First-principles data

At the optB86b-vdW level, He in Im-3m (at 2 GPa) shows a conduction-band effective mass of 1.12 m_0.

According to r2SCAN meta-GGA, Ta3Cr5 in Cmmm has a cell parameter a of 6.051 angstrom, a unit-cell parameter b of 8.599 angstrom, a length of lattice vector c of 4.250 angstrom, a ρ_calc of 12.06 g/cc, a mean distance to the closest neighbouring atom of 2.594 angstrom and a shortest Cr–neighbor distance in the first coordination shell of 2.579 angstrom.

At the r2SCAN meta-GGA level, NbRuCoIr in F-43m (remark: doubtful: the cell is unstable against strain in DFT) shows a single-crystal elastic constant C11 of 223.8 GPa, a single-crystal elastic constant C12 of 251.1 GPa and a single-crystal elastic constant C44 of 118.4 GPa.

According to DFT (PBEsol), Fe7Co5PtNi in P4mm has a formation enthalpy of -0.02 eV per atom.